HSE06 hybrid DFT predicts that the v_O–Hᵢ center in zircon (ZrSiO₄) (charge 0, spin 1/2, about Cs symmetry, nucleus: O with 1 Si at 1.63 Å and 2 Zr at 2.18 to 2.20 Å, 2.18 Å from the atom with the most spin) (remark: this charge is never the stable one) has an isotropic hyperfine parameter a for ¹⁷O of 9.30 MHz, a uniaxial hyperfine constant b of the oxygen-17 nucleus (A∥ = a + 2b) of -1.54 MHz, a net unpaired spin inside the atomic Voronoi polyhedron of 0.043 electrons, a l = 0 projected spin population in the atom's PAW sphere of -0.001 electrons and a l = 1 component of the spin population in the atom's PAW sphere of -0.011 electrons.